Crystal  System  Functional  Remark  O K-edge absorption onset shift relative to the same atom without the defect [eV]  Shift in the center of gravity of the O K-edge absorption relative to the same atom without the defect [eV]
low-density a-InGaZnO₄ (ρ = 5.53 g/cm³)  O atom (of a hydroxyl; neighbours Zn at 2.05 Å (which has 4 O), In at 2.16 Å (6 O), In at 2.57 Å (6 O); H at 0.968 Å; 0.97 Å from the defect) at interstitial H (charge +1; as a hydroxyl; nearest metals Zn at 2.4 Å, In at 2.6 Å, In at 2.7 Å, Ga at 2.9 Å and In at 3.4 Å)  r2SCAN with half a core hole  such values missed their lab check; a learned potential made the glass; includes a lasting rearrangement of the glass  2.15  1.70
a-InGaO (In:Ga = 1:2)  O atom (neighbours Ga at 1.88 Å (which has 5 O), Ga at 2.02 Å (6 O), In at 2.17 Å (6 O), In at 2.33 Å (6 O); 2.68 Å from the defect) at an O vacancy (charge +2; the missing O was bonded to 1 In and 2 Ga; nearest metals Ga at 2.1 Å, In at 2.1 Å, Ga at 2.2 Å, Ga at 2.6 Å and Ga at 3.4 Å)  LAK with a full core hole on r2SCAN geometries  such values missed their lab check; a learned potential made the glass; includes a lasting rearrangement of the glass  -0.01  -0.34